Calculated properties

rhombohedral Fe3Si2 [R-3m, no. 166], -1.5% biaxial strain in the (0001) plane | PBEsol+DMFT | largest screened d-shell local moment in the paramagnetic phase: 0.881 μB | largest instantaneous d-shell magnetic moment: 1.880 μB | ratio of the quasiparticle effective mass to the band mass: 2.229